Calculated properties

BaMnPb2 [I4/mmm] was studied in RPBE, where its density of states within about 0.2 eV of the Fermi energy equals 0.725 states/eV per atom and its highest spin moment of any atom equals 3.992 μB.
Within PBE+D3(BJ), PtBi2 [I4/mmm] is found to have a density of states within about 0.2 eV of the Fermi energy of 0.437 states/eV per atom and a mean Fermi speed of 7.821 10⁵ m/s.
Within PBE+D3(BJ), HgGaO2 [P4mm] is found to have a density of states within about 0.2 eV of the Fermi energy of 0.370 states/eV per atom and a mean Fermi speed of 4.191 10⁵ m/s.
Within LDA+SOC, bcc Ti is found to have a density of states within about 0.2 eV of the Fermi energy of 2.287 states/eV per atom and a mean Fermi speed of 3.003 10⁵ m/s.